RhAu in I4₁/amd, no. 141; r2SCAN+SOC; calculated band gap E_g: 0.00 eV
PbZn₅S₄Te₂ in Cm, no. 8; GGA-PBEsol; calculated band gap E_g: 1.22 eV
SnGeSe₄ in I4̄, no. 82; DD-r2SCANH; calculated band gap E_g: 2.70 eV
LiIrS₂ in P3̄m1, no. 164; HSE; calculated band gap E_g: 2.20 eV
NaLi₅Br₂I₄ in Cmmm, no. 65; GGA-PBEsol; calculated band gap E_g: 4.11 eV
Sn₂PAs in R3m, no. 160; GGA-PBEsol; calculated band gap E_g: 0.34 eV
BaRuAs in P4/nmm, no. 129; GGA-PBEsol; calculated band gap E_g: 0.00 eV
Cu₂Ga₂Al in P3̄m1, no. 164; DFT-LDA; calculated band gap E_g: 0.00 eV
Sr₃STe₂ in I4/mmm, no. 139; PBEsol+D3; calculated band gap E_g: 1.74 eV
Pd₅Ag₂Cu in I4/mmm, no. 139; HSE12; calculated band gap E_g: 0.00 eV
WHfVO₆ in P312, no. 149; GGA-PBEsol (remark: not the ground state); calculated band gap E_g: 0.00 eV
La2GaSi2 in Immm; r2SCAN+D3(BJ); calculated band gap E_g: 0.00 eV
SnPtS₄ in Imma, no. 74; HSE; calculated band gap E_g: 1.63 eV
BAl₃P₂As₂ in Pmm2, no. 25; LAK; calculated band gap E_g: 1.26 eV
W2CoRu5 in I4/mmm; HSE; calculated band gap E_g: 0.00 eV
TaPt in P4/nmm, no. 129, +3% biaxial (100) strain at constant perpendicular cell length; r²SCAN; calculated band gap E_g: 0.00 eV; vs measured: unstrained TaPt (phase not stated): band gap = 0 eV (a metal, no gap)
TaMnIrAl in F4̄3m, no. 216, uniaxially strained by -0.75% along [111]; DFT-LDA; calculated band gap E_g: 0.00 eV
Ca₂Au₄ZnGaIn₂ in C222, no. 21, lattice fixed to that of Ba₂Au₄ZnGaIn₂; HSE; calculated band gap E_g: 0.00 eV
Zr3S5Te in P3m1, at 1.5 GPa; HSE06+D3(BJ); calculated band gap E_g: 0.00 eV
Ta₄Nb₂C₅N in Cm, no. 8; HSE; calculated band gap E_g: 0.00 eV
AgIn₂AlF₆ in Fm3̄m, no. 225; GGA-PBEsol; calculated band gap E_g: 2.76 eV
BaPdSi₃ in I4mm, no. 107; r²SCAN; calculated band gap E_g: 0.00 eV
In₄Al₂As₃Sb₃ in P3m1, no. 156; WC; calculated band gap E_g: 0.00 eV
CsSrF₃ (cesium strontium fluoride) in R3̄c, no. 167; GW (G0W0 from PBEsol); calculated band gap E_g: 9.60 eV
ZnGa₃Ge₄ in Imm2, no. 44; HSE; calculated band gap E_g: 0.00 eV
BaMgO2 in P4/nmm, at 8 GPa; DFT-LDA; calculated band gap E_g: 2.68 eV
HfZr3O8 in I-42m; r²SCAN; calculated band gap E_g: 4.72 eV
CH₂ClF (chlorofluoromethane) in P2₁, no. 4, under 4 GPa; DD-PBE0; calculated band gap E_g: 10.29 eV
Bi2Te3-type indium(III) telluride, uniaxially strained by +1.2% along [0001]; r2SCAN+D3(BJ); calculated band gap E_g: 0.00 eV; vs measured: unstrained In2Te3 (F-43m): band gap = 1.0 eV (298 K)
BeCu₂Br₄ in I4̄2m, no. 121; GGA-PBEsol; calculated band gap E_g: 1.86 eV
CsC₂O₂ in C2/m, no. 12; N12-SX; calculated band gap E_g: 4.28 eV
2H-CuAlO2 in P63/mmc; HSE; calculated band gap E_g: 3.50 eV